Computed values

At the PET-OMAD-S (machine-learned potential) level, BaSrPdAg [#216] shows a softest optical mode frequency at q = 0 (negative if unstable) of 50.00 cm⁻¹.
According to MACE-MPA-0 (machine-learned potential), Ca2HfPbO6 [P21/c] has a softest optical mode frequency at q = 0 (negative if unstable) of 67.10 cm⁻¹.
According to PET-MAD-S 1.6 (machine-learned potential), CaRhN [#123] has a softest optical mode frequency at q = 0 (negative if unstable) of 157.5 cm⁻¹.
According to PBEsol, Ta5Mo3 [#123] has a softest optical mode frequency at q = 0 (negative if unstable) of 38.14 cm⁻¹.